DFT results

The etch step (*Si)2(*SiCl)GeCl + HCl(g) → (*Si)(*SiCl)GeCl2 + *SiH (HCl breaking the Ge-Si back bond; Ge in place of the reacting Si atom) on Si(100)-(2×1), with one Cl on each dimer atom (1.18 nm² cell) was studied in ωB97M-V//r2SCAN+rVV10 (remark: not checked against measurements), where its adsorption energy before reaction (negative if bound) equals -0.17 eV and its reaction energy (from the separated reactants to the product) equals 0.37 eV.
Within HSE06-D3(BJ)//r2SCAN+rVV10 with a ωB97M-V cluster correction, the etch step (*Ge)2(*GeH)GeH + H2(g) → (*Ge)(*GeH)GeH2 + *GeH (H2 breaking the Ge-Ge back bond) on Ge(100)-(2×1), with one H on each dimer atom (1.28 nm² cell) (remark: not checked against measurements) is found to have an adsorption energy before reaction (negative if bound) of -0.08 eV and a reaction energy (from the separated reactants to the product) of 0.71 eV.
The etch step (*O)3SiF + CHF3(g) → (*O)2SiF2 + *OCHF2 (CHF3 breaking the Si-O back bond) on (101) surface of α-cristobalite SiO$_2$ with 4.9 fluorine atoms per square nanometer (A$_{cell}$ = 1.63 nm²) was studied in HSE06-D3(BJ)//r2SCAN+rVV10 with a ωB97M-V cluster correction (remark: not checked against measurements), where its adsorption energy before reaction (negative if bound) equals -0.20 eV and its reaction energy (from the separated reactants to the product) equals 0.56 eV.
Within HSE06-D3(BJ)//r2SCAN+rVV10, the reaction SiCl3CH3(g) → SiCl2CH3* + Cl* (dissociative adsorption) at two neighbouring top atoms (bare C and bare C) on 4H-SiC(000$\bar{1}$) with H on all other sites (in-plane supercell area 0.98 nm²) (remark: not checked against measurements) is found to have an adsorption energy before reaction (negative if bound) of -0.61 eV and a reaction energy (from the separated reactants to the product) of -2.92 eV.
Within r2SCAN+rVV10, the reaction Mg(C5H5)2(g) + H* → MgC5H5* + C5H6(g) (exchange with a surface group; the molecule's C atom bonds to the surface group's H atom, and the rest of the molecule stays on the surface) at a surface P atom on H-covered In0.5Ga0.5P(001)-2×2 (one H on each dimer, 1.28 nm² cell) (remark: not checked against measurements; one random arrangement of the alloy) is found to have an adsorption energy before reaction (negative if bound) of -0.89 eV, a reaction energy (from the separated reactants to the separated products) of 0.13 eV, a reaction energy (from the separated reactants to the adsorbed products, before desorption) of -0.27 eV and a desorption energy of the gaseous product of 0.41 eV.
Within RPBE//r2SCAN+rVV10, the reaction O-H* + HfCp2Me2 → O-Hf(C5H5)2Me* + CH4 (first ligand exchange) on hydroxylated m-HfO$_2$($\bar{1}$11) with 2.3 terminal and 2.3 bridging OH groups per nm² (in-plane supercell area 1.31 nm²) (remark: not checked against measurements) is found to have an adsorption energy before reaction (negative if bound) of 0.52 eV, a reaction energy (from the separated reactants to the separated products) of -1.18 eV, a reaction energy (from the separated reactants to the separated products, at the best site found) of -1.31 eV, a reaction energy (from the separated reactants to the adsorbed products, before desorption) of -0.91 eV and a desorption energy of the gaseous product of -0.27 eV.
The reaction SiH4(g) + H* → SiH3* + H2(g) (exchange with a surface group; the molecule's H atom bonds to the surface group's H atom, and the rest of the molecule stays on the surface) at a surface Al atom on H-covered AlN(0001) (H on three top atoms in four, 1.00 nm² cell) was studied in RPBE//r2SCAN+rVV10 (remark: not checked against measurements), where its adsorption energy before reaction (negative if bound) equals -0.32 eV, its reaction energy (from the separated reactants to the separated products) equals -0.01 eV, its reaction energy (from the separated reactants to the adsorbed products, before desorption) equals -0.14 eV and its desorption energy of the gaseous product equals 0.13 eV.
Within HSE06-D3(BJ)//r2SCAN+rVV10, the reaction B(C2H5)3(g) → B(C2H5)2* + C2H5* (dissociative adsorption; B(C2H5)2 goes to the N atom and C2H5 to the Ga atom) at two top atoms that surface each other across a trough (bare Ga and bare N) on clean GaN (10$\bar{1}$0) facet (in-plane supercell area 1.32 nm²) (remark: not checked against measurements) is found to have an adsorption energy before reaction (negative if bound) of -1.79 eV and a reaction energy (from the separated reactants to the product) of -2.04 eV.
Within rev-vdW-DF2//r2SCAN+rVV10, the reaction GeH4(g) → GeH3* + H* (dissociative adsorption; GeH3 goes to the Ga atom and H to the Si atom) at the two atoms of one dimer (bare Si and bare Ga) on clean Si(001)-(2×1) (in-plane supercell area 2.36 nm²) (remark: not checked against measurements) is found to have an adsorption energy before reaction (negative if bound) of -0.35 eV and a reaction energy (from the separated reactants to the product) of -1.49 eV.
Within RPBE//r2SCAN+rVV10, the ligand transfer F* + BBr3 → Br* + BFBr2, which hands Br to a top Ga atom (originally bonded to 3 F and 2 O) on (010) surface of fluorinated β-Ga$_2$O$_3$, 11.6 F atoms/nm² (1.37 nm² slab cell) (remark: not checked against measurements; the surface is metastable, as it has a lower form) is found to have an adsorption energy before reaction (negative if bound) of -0.36 eV and a reaction energy (from the separated reactants to the separated products, in the surface's lowest form found) of -1.01 eV.
Within HSE06-D3(BJ)//r2SCAN+rVV10, the reaction O-H* + Hf(NEtMe)4 → O-Hf(NEtMe)3* + HNEtMe (first ligand exchange) on hydroxylated monoclinic-phase ZrO$_2$ ($\bar{1}$11), bridging OH site density 4.5 per nm² (in-plane supercell area 1.33 nm²) (remark: not checked against measurements) is found to have an adsorption energy before reaction (negative if bound) of -2.46 eV, a reaction energy (from the separated reactants to the separated products) of -2.64 eV, a reaction energy (from the separated reactants to the separated products, at the best site found) of -3.52 eV, a reaction energy (from the separated reactants to the adsorbed products, before desorption) of -3.08 eV and a desorption energy of the gaseous product of 0.44 eV.
Within HSE06-D3(BJ)//r2SCAN+rVV10, the reaction N-H* + SiH4 → N-SiH3* + H2 (first ligand exchange) on β-Si$_3$N$_4$(0001) with 6.0 surface NH$_2$ and 6.0 surface NH species per square nanometre (in-plane supercell area 1.50 nm²) (remark: not checked against measurements) is found to have an adsorption energy before reaction (negative if bound) of -0.29 eV, a reaction energy (from the separated reactants to the separated products) of -0.60 eV, a reaction energy (from the separated reactants to the adsorbed products, before desorption) of -0.68 eV and a desorption energy of the gaseous product of 0.08 eV.